First-principles data

crystal & symmetry & case & functional & electron band mass [m_0] \\
\hline
GaInB2N4 & P2/m & - & DFT (PBEsol) & 0.55 \\
SnSiO4 & Cc & -0.5% uniaxial strain along [100] & r2SCAN meta-GGA & 0.75 \\